First-principles data

According to r2SCAN, the point defect Sb_Bi in tetragonal La3Sn4Bi (I4/mcm, #140) (sublattice concentration 1/4) has a lattice constant a of 8.773 Å, a lattice constant c of 12.63 Å, a mean distance from the doped site to its 6 nearest neighbours of 3.209 Å and a change in volume per atom of -0.343 %. According to r2SCAN, trigonal TaNb2VN4 (P3m1, #156) has a lattice constant a of 2.905 Å and a lattice constant c of 11.27 Å. At the r2SCAN level, the point defect As_Si (next to 2 Ir, 2 Ni, 2 Pt and 2 Si) in monoclinic IrPtNi2Si4 (Pm, #6) (x_As = 6.25%) shows a lattice constant a of 7.879 Å, a lattice constant b of 3.477 Å, a lattice constant c of 7.930 Å, a mean distance from the doped site to its 8 nearest neighbours of 2.561 Å and a change in volume per atom of 0.882 %. At the r2SCAN level, a sheet of SnPtSe4 shows a lattice constant a of 3.773 Å, a lattice constant b of 6.521 Å and a height between the outermost atoms of 2.999 Å. According to r2SCAN, Zn substituting for Al in In3AlAsSb3 (Amm2) (1 in 4) has a lattice constant a of 4.487 Å, a lattice constant b of 8.921 Å, a lattice constant c of 12.73 Å, a mean distance from the doped site to its 4 nearest neighbours of 2.636 Å and a change in volume per atom of -0.399 %. At the r2SCAN level, cubic WIr3 (Pm-3m, #221) shows a lattice constant a of 3.877 Å, a density of 21.67 g/cm³, a mean distance to the nearest neighbour of 2.742 Å and a shortest distance between two atoms of 2.742 Å. At the r2SCAN level, the point defect As_Bi in cubic NiBi2 (Pa-3, #205) (sublattice concentration 1/16) shows a lattice constant a of 6.493 Å, a mean distance from the doped site to its 3 nearest neighbours of 2.464 Å and a change in volume per atom of -1.987 %. According to r2SCAN, tetragonal CsK2CoO2 (I4/mmm, #139) has a lattice constant a of 5.268 Å and a lattice constant c of 9.721 Å.